Formula & Case & Method & Remark & Result \\
\hline
Al(CH$_3$)$_2$Cl on Al/Ir-terminated IrAl(110) with 7.8 preadsorbed CH$_3$ per nm² & 1.02 nm² cell & RPBE//rev-vdW-DF2 & the same calculation in rev-vdW-DF2 missed its lab check on clean surfaces & adsorption energy (negative if bound) 0.25 eV \\
CoCp2 adsorbed on bare InP(110) & coverage 0.68 per nm², intact & rev-vdW-DF2//r²SCAN+rVV10 & the same calculation in r2SCAN+rVV10 missed its lab check & adsorption energy (negative if bound) -0.96 eV \\
WF$_6$ on the bare surface of amorphous HfO$_2$ & coverage 0.84 per nm², intact & HSE06-D3//r²SCAN+rVV10 & not checked against measurements; one small patch, and a learned potential made the glass; at best metastable, as a reacted form is lower in r2SCAN+rVV10; a bond of the surface opens & adsorption energy (negative if bound) -2.72 eV \\
NiI$_2$/NiSi(010) (Ni/Si-terminated, axis convention b < a < c) & - & r²SCAN+rVV10//rev-vdW-DF2 & the same calculation in rev-vdW-DF2 missed its lab check & adsorption energy (negative if bound) -4.34 eV; formation energy (against Ni(s), HI(g) and H2(g)) -3.75 eV \\
SiMe3Cl adsorbed on α-cristobalite SiO2(101) with 4.9 OCH3 per nm² & coverage 0.61 per nm², intact & r²SCAN+rVV10 & not checked against measurements; distant slab atoms move, so it may depend on the cell's size & adsorption energy (negative if bound) -0.40 eV \\
Ti(N(CH3)2)2Cl2 adsorbed on Al-terminated Al3Ti(110) precovered with 2.9 CH3CH(CH2)CH3 per nm² & 1.4 nm² cell & RPBE//rev-vdW-DF2 & the same calculation in rev-vdW-DF2 missed its lab check on clean surfaces; the layer rearranges into a higher form than its reference, and a lower one may exist; the search may have missed a lower arrangement of the layer & adsorption energy (negative if bound) 2.39 eV; change in adsorption energy from the clean surface (positive if weaker) 2.55 eV \\
aniline adsorbed on bare 4H-SiC(11-20) & coverage 0.93 per nm², intact & HSE06-D3//r²SCAN+rVV10 & the same calculation in r2SCAN+rVV10 missed its lab check & adsorption energy (negative if bound) -4.84 eV \\
Al(CH3CH(CH2)CH3)2(Me-amd) adsorbed on Al/Cu-terminated θ-CuAl2(101) & Me-amd: N,N'-dimethylacetamidinate & r²SCAN+rVV10//rev-vdW-DF2 & the same calculation in rev-vdW-DF2 missed its lab check & adsorption energy (negative if bound) -1.79 eV; formation energy (against Al(s), CH4(g), NH3(g) and H2(g)) 7.86 eV \\
PtF$_4$ adsorbed on Si-terminated PtSi(011) (axes b < a < c) precovered with 12.7 Pt per nm² & 1.58 nm² cell & optB88-vdW//rev-vdW-DF2 & the same calculation in rev-vdW-DF2 missed its lab check on clean surfaces; the surface itself rearranges; the layer rearranges into a lower form than its reference; an adsorbed state may be short-lived; the layer is metastable & adsorption energy (negative if bound) -3.90 eV; change in adsorption energy from the clean surface (positive if weaker) 1.76 eV \\
acetic acid adsorbed on bare tetragonal SrTiO3(001), TiO2-ended & coverage 0.83 per nm², intact & r²SCAN+rVV10 & the real surface's reconstruction is left out; at best metastable, as a reacted form is lower in r2SCAN+rVV10 & adsorption energy (negative if bound) -1.31 eV \\
CH$_3$ adsorbed at 2.9 PF$_3$ nm⁻² precoverage on the Ni-terminated δ-Ni$_2$Si(100) surface (axes b<a<c) & 1.05 nm² cell & RPBE//rev-vdW-DF2 & the same calculation in rev-vdW-DF2 missed its lab check on clean surfaces & adsorption energy (negative if bound) -1.62 eV; change in adsorption energy from the clean surface (positive if weaker) 0.02 eV \\
SiMe3(NMe2) adsorbed on hydroxylated α-Al2O3(1-102), with 4.1 terminal OH and 4.1 bridging OH per nm² & coverage 0.82 per nm², intact & ωB97M-V//r²SCAN+rVV10 & not checked against measurements & adsorption energy (negative if bound) -0.80 eV \\
GaEt3 on bare Pd(111) & coverage 0.95 per nm², intact & r²SCAN+rVV10 & this method missed its lab check; at best metastable, as a reacted form is lower in r2SCAN+rVV10 & adsorption energy (negative if bound) -1.69 eV \\
GaMe3 adsorbed on TiN(111), with a full layer of F in the places of the next N & coverage 1.08 per nm², intact & r²SCAN+rVV10 & not checked against measurements; an idealized termination & adsorption energy (negative if bound) -0.48 eV \\
Sn(NMe2)4 adsorbed on hydroxylated bixbyite In2O3(111), with 3.4 bridging OH per nm² & coverage 0.56 per nm², intact & r²SCAN+rVV10 & not checked against measurements; a bond of the surface opens & adsorption energy (negative if bound) -2.25 eV \\
Si-terminated NbSi$_2$(10$\bar{1}$2) with 15.6 Si per nm² preadsorbed plus adsorbed atomic I & 1.53 nm² cell & optB88-vdW//rev-vdW-DF2 & the same calculation in rev-vdW-DF2 missed its lab check on clean surfaces; the surface itself rearranges; the layer rearranges into a lower form than its reference; an adsorbed state may be short-lived; the layer has a lower arrangement that the search missed; the layer is metastable & adsorption energy (negative if bound) -2.74 eV; change in adsorption energy from the clean surface (positive if weaker) 0.03 eV \\
Hf(NEtMe)4 adsorbed on GaN(0001), with OH on three in four of the top Ga atoms and H2O on the rest & coverage 0.95 per nm², intact & RPBE-D3//r²SCAN+rVV10 & not checked against measurements; the slab has an unscreened polarization field; the surface is metastable, as it has a lower form & adsorption energy (negative if bound) -0.63 eV \\
MoH2Cp2 adsorbed on Mo(110) precovered with 10.3 CO per nm² & 1.75 nm² cell & RPBE//rev-vdW-DF2 & the same calculation in rev-vdW-DF2 missed its lab check on clean surfaces; an adsorbate's ring lies on the surface, and has nearly left its metal; an adsorbed state may be short-lived & adsorption energy (negative if bound) 2.36 eV \\
NH2 adsorbed on AlN(10-10), with one NH2 on each top Al and one H on each top N & coverage 1.08 per nm², intact & RPBE-D3//r²SCAN+rVV10 & not checked against measurements & adsorption energy (negative if bound) -0.42 eV \\
TaCl$_5$ on rutile TiO$_2$(110) with a fluorinated surface of 5.2 terminal and 5.2 bridging F per nm² & coverage 0.87 per nm², intact & RPBE-D3//r²SCAN+rVV10 & not checked against measurements; depends on the slab's thickness; the surface is metastable, as it has a lower form & adsorption energy (negative if bound) -0.48 eV \\
HCOOH/monolayer WS$_2$, freestanding & coverage 0.72 per nm², intact & r²SCAN+rVV10 & not checked against measurements & adsorption energy (negative if bound) -0.24 eV \\
H$_2$O_ad on the RhAl(110) facet terminated by both Al and Rh and already bearing O adatoms at an areal density of 8.9 nm⁻² & 1.01 nm² cell & RPBE//rev-vdW-DF2 & the same calculation in rev-vdW-DF2 missed its lab check on clean surfaces; the surface itself rearranges; may include a further rebuilding of the surface & adsorption energy (negative if bound) -0.73 eV; change in adsorption energy from the clean surface (positive if weaker) -0.57 eV \\
hexafluoroacetylacetone (enol) adsorbed on Si(111), with one CH3 on each top Si atom & coverage 0.87 per nm², intact & ωB97M-V//r²SCAN+rVV10 & not checked against measurements & adsorption energy (negative if bound) -0.52 eV \\
O2 adsorbed on bare rutile GeO2(110) & coverage 0.93 per nm², intact & rev-vdW-DF2//r²SCAN+rVV10 & not checked against measurements; depends on the slab's thickness & adsorption energy (negative if bound) -0.20 eV \\
atomic F adsorbed on Ru/Si-terminated CsCl-type RuSi(110) precovered with 12.3 F per nm² & 0.97 nm² cell & r²SCAN+rVV10//rev-vdW-DF2 & the same calculation in rev-vdW-DF2 missed its lab check on clean surfaces; the surface itself rearranges; the layer rearranges into a lower form than its reference; the layer has a lower arrangement that the search missed; may include a further rebuilding of the surface & adsorption energy (negative if bound) -4.11 eV \\
AlH3 adsorbed on Al-terminated Ni2Al3(10-11) & - & rev-vdW-DF2 & this method missed its lab check & adsorption energy (negative if bound) -2.38 eV; formation energy (against Al(s) and H2(g)) -0.99 eV \\
Al(CH$_3$)ClI adsorbed on Al/Cu-terminated η2-CuAl(001) (axes b < c < a) & - & optB88-vdW//rev-vdW-DF2 & the same calculation in rev-vdW-DF2 missed its lab check & adsorption energy (negative if bound) -2.21 eV; formation energy (against Al(s), CH4(g), HCl(g), HI(g) and H2(g)) -3.85 eV \\
CO on Al/Ni-terminated NiAl(110) with 12.8 preadsorbed Al atoms/nm² & 0.94 nm² cell & optB88-vdW//rev-vdW-DF2 & the same calculation in rev-vdW-DF2 missed its lab check on clean surfaces; the surface itself rearranges & adsorption energy (negative if bound) -0.81 eV; change in adsorption energy from the clean surface (positive if weaker) 0.42 eV \\
AlEt3 adsorbed on bare In0.5Ga0.5As(110) & coverage 0.69 per nm², intact & rev-vdW-DF2//r²SCAN+rVV10 & the same calculation in r2SCAN+rVV10 missed its lab check; the alloy is an ordered stand-in; counts from the monomer, though the vapour can be largely dimers & adsorption energy (negative if bound) -1.24 eV \\
Al(CH3)2Cl adsorbed on Al/Sc-terminated Al3Sc(111) precovered with 7.7 Br per nm² & 1.16 nm² cell & r²SCAN+rVV10//rev-vdW-DF2 & the same calculation in rev-vdW-DF2 missed its lab check on clean surfaces & adsorption energy (negative if bound) -0.53 eV \\
O$_2$ on Ru(10$\bar{1}$5) in the presence of preadsorbed EtCp (1.8 ligands/nm²) & 1.69 nm² cell & rev-vdW-DF2 & this method missed its lab check on clean surfaces; an adsorbed state may be short-lived; it may split as it lands & adsorption energy (negative if bound) -2.24 eV \\
SiCl$_4$ on the Si-terminated (112) surface of tetragonal WSi$_2$ bearing 4.0 N(CH$_3$)$_2$ species per nm² & 1.24 nm² cell & r²SCAN+rVV10//rev-vdW-DF2 & the same calculation in rev-vdW-DF2 missed its lab check on clean surfaces & adsorption energy (negative if bound) -0.41 eV; change in adsorption energy from the clean surface (positive if weaker) 0.02 eV \\